Calculations on a (001) slab of FeRbS<sub>2</sub> (C2/c) (9.5 Å slab) with r2SCAN (remark: doubtful: it includes the strain energy of another functional's geometry) yield a surface energy of 0.45 J m⁻².